Simulation summary

| compound | system | theory | remark | average initial-state chemical shift in Zn 1s binding energy for the 8 sites that are 4-fold coordinated by oxygen, referenced to the mean over all zinc sites [eV] | average initial-state chemical shift in Zn 1s binding energy for the 4 sites that are 5-fold coordinated by oxygen, referenced to the mean over all zinc sites [eV] |
|---|---|---|---|---|---|
| a-InGaZnO (In:Ga:Zn = 3:2:1) | 12 Zn atoms, no defects, quench #8 | r2SCAN meta-GGA | not checked against measurements; a learned potential made the glass | 0.04 | -0.08 |